crystal	symmetry	system	method	electronic DOS in a window of about ±0.4 eV centered on the Fermi energy [states/eV per atom]
MgYAu2	Fm-3m	In_Mg, 1 in 8	DFT (r2SCAN)	0.479